| compound | case | functional | remark | A$_{iso}$(²⁹Si) [MHz] | ²⁹Si dipolar hyperfine coupling T (A∥ = a$_{iso}$ + 2T) [MHz] |
|---|---|---|---|---|---|
| 4H-silicon carbide | defect pair of S on the C site and F in an interstitial position, 4H polytype, charge 0, spin 1/2, on the hexagonal site of C, about Cs symmetry, nucleus: Si with 4 C at 1.88 to 1.92 Å, 5.79 Å from the atom with the most spin | PBEsol on HSE06 geometries | probably depends on the cell's size; a mean over unlike nuclei or directions; rough, as it's sensitive to the k-mesh; the isotropic part lacks core polarization | -30.0 | -0.75 |
| silicon-I | defect pair of N on a lattice site and S on a lattice site, charge 0, spin 1/2, about C3v symmetry, nucleus: Si with 1 S at 2.31 Å and 3 Si at 2.33 to 2.35 Å, with the most spin, mean of 3 alike | HSE06 | the cell is far too small for this state; sensitive to the k-mesh; the isotropic part lacks core polarization | -16.8 | -5.89 |
| zinc-blende Si$_{0.5}$Ge$_{0.5}$ | defect pair of B on the Si site and F in an interstitial position, an ordered alloy, charge -1, spin 1/2, about C3v symmetry, nucleus: Si with 4 Ge at 2.40 to 2.41 Å, 3.83 Å from the atom with the most spin, mean of 3 alike | HSE06 | this charge is never the stable one; probably depends on the cell's size; rough, as it's sensitive to the k-mesh; the isotropic part lacks core polarization | -9.47 | 0.16 |
| sapphire (aluminium oxide) | defect pair of Ge on the Al site and Si on the Al site, charge +1, spin 1/2, about C1 symmetry, nucleus: Si with 6 O at 1.73 to 1.88 Å, part of the defect, 3.69 Å from the atom with the most spin | HSE06 | this charge is never the stable one; the isotropic part lacks core polarization | -15.1 | -0.77 |